Calculated properties

- Ti$_{2}$SiGe$_{3}$ in C2, (100)-oriented surface, 4.3 Å film: DFT-PBEsol ⟨d$_{NN}$⟩ 2.550 angstrom, slab thickness between the outermost nuclei 2.909 angstrom, shortest interatomic contact 2.533 angstrom
- rock-salt nickel(II) oxide, (110)-oriented surface, 7.3 Å film: DFT-PBEsol (remark: not the ground state; doubtful) ⟨d$_{NN}$⟩ 1.986 angstrom, slab thickness between the outermost nuclei 5.680 angstrom, shortest interatomic contact 1.915 angstrom
- CuSnO$_{2}$ in P4mm, 2D form, 3 layers: rev-vdW-DF2 ⟨d$_{NN}$⟩ 2.021 angstrom, geometric thickness (center to center of the outermost atoms) 10.50 angstrom, average interlayer distance d 4.472 angstrom
- CrGeTe$_{2}$ in Pnnm, (001)-oriented surface, 8.1 Å film: DFT-PBEsol ⟨d$_{NN}$⟩ 2.719 angstrom, slab thickness between the outermost nuclei 6.374 angstrom, shortest interatomic contact 2.688 angstrom
- gallium(III) oxide in R-3, (11-20)-oriented surface, 5.1 Å film: DFT-PBE ⟨d$_{NN}$⟩ 1.855 angstrom, slab thickness between the outermost nuclei 4.417 angstrom, shortest interatomic contact 1.804 angstrom
- aluminum oxide in R3m, (11-20)-oriented surface, 6.0 Å film: DFT-PBEsol ⟨d$_{NN}$⟩ 1.782 angstrom, slab thickness between the outermost nuclei 4.955 angstrom, shortest interatomic contact 1.695 angstrom
- TaVN$_{2}$ in Imm2, (100)-oriented surface, 4.3 Å film: DFT-PBE ⟨d$_{NN}$⟩ 2.027 angstrom, slab thickness between the outermost nuclei 2.786 angstrom, shortest interatomic contact 1.967 angstrom
- TiIrO$_{4}$ in Cmmm, (010)-oriented surface, 12.9 Å film: DFT-PBEsol ⟨d$_{NN}$⟩ 1.936 angstrom, slab thickness between the outermost nuclei 12.21 angstrom, shortest interatomic contact 1.814 angstrom
- PdNiGe2 in Pmn21, (100) surface, 7.0 Å film: DFT-PBEsol ⟨d$_{NN}$⟩ 2.366 angstrom, slab thickness between the outermost nuclei 5.250 angstrom, shortest interatomic contact 2.291 angstrom
- MgS$_{2}$ in R-3m, (11-20)-oriented surface, 7.9 Å film: DFT-PBEsol ⟨d$_{NN}$⟩ 2.235 angstrom, slab thickness between the outermost nuclei 6.125 angstrom, shortest interatomic contact 2.090 angstrom
- W2GeSi3 in Amm2, (010) surface, 4.6 Å film: DFT-PBEsol ⟨d$_{NN}$⟩ 2.553 angstrom, slab thickness between the outermost nuclei 3.087 angstrom, shortest interatomic contact 2.527 angstrom
- IrNi$_{3}$ in R-3m, (11-20)-oriented surface, 6.5 Å film: DFT-PBE ⟨d$_{NN}$⟩ 2.425 angstrom, slab thickness between the outermost nuclei 5.136 angstrom, shortest interatomic contact 2.367 angstrom